We ran r2SCAN meta-GGA on NdTm3S6 (P21/m) (at 600 K) and found that its κ_lat (a axis) is 1.4 W/mK, its LTC along the b-axis is 2.2 W/mK and its lattice thermal conductivity along the c axis is 1.8 W/mK.